First-principles data

Task: estimate the DFT (r2SCAN) result for Os$_2$RbO$_6$ (space group Fd$\bar{3}$m, #227).
Answer: formation energy -1.34 eV atom⁻¹